Calculated properties

Ru(EtCp)2 adsorbed on bare Ge(100), with buckled dimers (p(2×2)), coverage 0.78 per nm², intact
functional: r2SCAN+rVV10
shortest bond from adsorbate Ru to surface Ge: 2.96 Å
largest change in Ru-C bond length on adsorption: 0.047 Å
largest change in C-C bond length on adsorption: -0.014 Å